DFT results

Calculations on La2Br4ICl (space group Amm2) (at 4 GPa) with r²SCAN yield a longest distance from Cl to its first shell of neighbours of 2.851 Å and a change in volume of -15.24 %.
Calculations on K4IBrCl2F4 (space group Amm2) (biaxial ε_∥ = -3%, (001) plane) with r²SCAN (remark: doubtful: two programs disagree under PBEsol) yield a longest distance from Cl to its first shell of neighbours of 2.739 Å.